crystal & symmetry & theory & remark & energy of mixing ΔE_mix (reference states: HfO2 and TiO2, both in space group P42/nmc) [meV atom⁻¹] \\
\hline
ordered Hf0.75Ti0.25O2 & No. 121 & PBE & doubtful: the cell and its end members may not have kept one structure & -29.76 \\